## WMo2O9 (P-3m1, trigonal), at 7.5 GPa
GGA-PBEsol results
average volume per atom: 13.2 Å3/atom

## Al2B3N5 (R3m, rhombohedral), +3% uniaxial strain along [0001]
SevenNet-0 (machine-learned potential) results
average volume per atom: 7.9 Å3/atom

## MgCdSe2 (I-42d)
MACE-MPA-0 (machine-learned potential) results
average volume per atom: 28.6 Å3/atom

## ordered Hf0.5Zr0.5Se2 (I-4m2, tetragonal)
RPBE results
average volume per atom: 28.6 Å3/atom

## TlV2SrO6 (P4/mmm, tetragonal)
PBE+U results
average volume per atom: 12.0 Å3/atom

## MnFe3 (C2/m), -0.75% uniaxial strain along [100]
MACE-MPA-0 (machine-learned potential) results
average volume per atom: 10.7 Å3/atom

## HfZr2Nb2O10 (R-3m)
GGA-PBE results
average volume per atom: 10.8 Å3/atom

## Ni2Pt (I4/mmm, tetragonal)
rev-vdW-DF2 results
average volume per atom: 12.4 Å3/atom